Calculated properties

When a (010) slab of orthorhombic FeB4 (7.9-Å-thick slab) is calculated with DFT-PBEsol (remark: doubtful), the ⟨dNN⟩ is 1.739 Å, the slab thickness d between the centres of the outermost atoms is 7.307 Å and the shortest interatomic distance is 1.627 Å.
We ran DFT-PBEsol on the (100) surface of WMnCo2P2 (space group Pmn21) (7.1 Å film) and found that its ⟨dNN⟩ is 2.247 Å, its slab thickness d between the centres of the outermost atoms is 5.545 Å and its shortest interatomic distance is 2.153 Å.
When a two-dimensional (2D) nanosheet of BiTeCl (space group P63mc) (layer count 1) is calculated with r²SCAN+D3(BJ), the ⟨dNN⟩ is 2.969 Å, the separation of the outermost nuclei along the surface normal is 3.379 Å and the a-axis lattice constant is 4.256 Å.
We ran DFT-PBEsol on a (11-20) slab of rhombohedral BiAlO3 (8.0-Å-thick slab) and found that its ⟨dNN⟩ is 1.925 Å, its slab thickness d between the centres of the outermost atoms is 7.370 Å and its shortest interatomic distance is 1.779 Å.
When a (100) slab of Si3CGe2 (space group I-4m2) (7.2-Å-thick slab) is calculated with DFT (LDA), the ⟨dNN⟩ is 2.124 Å, the slab thickness d between the centres of the outermost atoms is 6.282 Å and the shortest interatomic distance is 1.834 Å.
When a (010) slab of Sc2Pt3Si2 (space group Pbam) (8.7-Å-thick slab) is calculated with DFT-r2SCAN, the ⟨dNN⟩ is 2.537 Å, the slab thickness d between the centres of the outermost atoms is 7.116 Å and the shortest interatomic distance is 2.386 Å.
We ran DFT-PBEsol on a (11-20) slab of GeSb2Se4 (space group R-3m) (7.7-Å-thick slab) and found that its ⟨dNN⟩ is 2.512 Å, its slab thickness d between the centres of the outermost atoms is 8.327 Å and its shortest interatomic distance is 2.412 Å.
When a two-dimensional (2D) nanosheet of SnSb2Te4 (space group R-3m) (layer count 1) is calculated with rev-vdW-DF2, the ⟨dNN⟩ is 3.073 Å, the separation of the outermost nuclei along the surface normal is 11.16 Å and the a-axis lattice constant is 4.339 Å.
When a (001) slab of alpha-Fe (5.6-Å-thick slab) is calculated with DFT-PBEsol (remark: doubtful), the ⟨dNN⟩ is 2.407 Å and the shortest interatomic distance is 2.407 Å.
When a (11-20) slab of LuF3 (space group P-3m1) (7.7-Å-thick slab) is calculated with DFT-r2SCAN, the ⟨dNN⟩ is 2.144 Å, the slab thickness d between the centres of the outermost atoms is 6.090 Å and the shortest interatomic distance is 2.109 Å.
We ran DFT-PBE on the (11-20) surface of In5NP2As2 (space group R3m) (8.3 Å film) and found that its ⟨dNN⟩ is 2.462 Å, its slab thickness d between the centres of the outermost atoms is 7.310 Å and its shortest interatomic distance is 2.106 Å.
We ran rev-vdW-DF2 on a (110)-oriented film of SnPbS2 (~12 Å thick ({100} of the parent cubic lattice), outermost Pb replaced by Hg) and found that its ⟨dNN⟩ is 2.763 Å, its separation of the outermost nuclei along the surface normal is 9.061 Å and its nearest-neighbor distance between a substituted site and the rest of the film is 2.874 Å.